hexagonal Hf2S (P6_3/mmc) by r2SCAN+rVV10 => formation energy -1.20 eV/atom
tetragonal Ba4LaSbSe4 (I4/m), (310) face by r2SCAN => surface energy 0.36 J/m2
orthorhombic Ni2TaTe2 (Pnma) by r2SCAN => net magnetic moment 0.00 μB/atom
triclinic Li13N12Zn11 (P1), (212) face by r2SCAN => surface energy 0.87 J/m2
tetragonal AlAuPd2 (P4/mbm) by r2SCAN => volume 15.2 Å³/atom
monoclinic O7PbV2 (P2_1) by r2SCAN+U => calculated least direct gap 2.64 eV
triclinic Al3LiNaSbTe4 (P1) by HSE06 (remark: with a line 89% as strong at 281 cm⁻¹) => strongest infrared line in HSE06 309 cm⁻¹
hexagonal Sc4Sr3Zn10 (P-6m2) by PBEsol => formation energy -0.32 eV/atom